Calculated properties

## clean monoclinic HfO₂(-111), ordered monolayer of the thiol C6HF5S (R-SH → RS* + H*, R = pentafluorophenyl, H* on a surface anion)
rev-vdW-DF2 results
remark: not checked against measurements; a small difference, which magnifies errors
ΔE per added molecule (2.29 → 3.44 molecules/nm², ΔE < 0 favorable): -0.6 eV